| Formula | Symmetry | Case | Method | Surface energy relative to the bulk and H2 molecules [J/m²] |
|---|---|---|---|---|
| diamond-cubic Ge | Fd-3m | (111) surface, 13.1 Å film, hydrogen-capped | PET-OMat-S (machine-learned potential) | 0.219 |